crystal & symmetry & method & real part of the dielectric function at 633 nm & imaginary dielectric function ε$_2$(633 nm) \\
\hline
Zr2TiNiIr2Al3 & Amm2 & DFT (r2SCAN) & 3.2 & 24 \\
Pd4Cu3Sn & P4/mmm & DFT (r2SCAN) & -9.2 & 16 \\
Ti$_2$RhZn & #123 & DFT (r2SCAN) & -2.8 & 20 \\
YSc$_3$S$_4$ & #65 & DFT (r2SCAN) & -6.1 & 1.9 \\
V2FeNi & P4/mmm & DFT (r2SCAN) & 0.76 & 20 \\
Ag$_3$Au$_{12}$Sn & #123 & DFT (r2SCAN) & -13 & 5.6 \\
Y$_2$RuAuC & #123 & DFT (r2SCAN) & -1.2 & 14 \\
ZrNiAl & Pnma & DFT (r2SCAN) & -2.0 & 16 \\
ThRu$_4$B$_4$ & #142 & DFT (r2SCAN) & 8.9 & 32 \\
CrMn2Ni & P4/mmm & DFT (r2SCAN) & 4.9 & 16 \\
YTi2CoIr & I4mm & DFT (r2SCAN) & 3.7 & 19 \\
NdRu4P12 & Im-3, No. 204 & DFT (r2SCAN) & 21 & 11 \\